Computed values

Formula  Symmetry  Case  Theory  Remark  Result
Ag<sub>3</sub>AuSc<sub>2</sub>  P4mm  In<sub>Au</sub> defect, on 1 of 4 sublattice sites  LDA  doubtful: it includes the strain energy of another functional's geometry  substitution energy 0.81 eV
ordered Zr<sub>0.8</sub>Ti<sub>0.2</sub>N  I4/m  neutral V<sub>Zr</sub> defect, 30-site supercell, all Δμ = 0 relative to the elemental phases  HSE06  doubtful: it includes the strain energy of another functional's geometry  formation energy 2.56 eV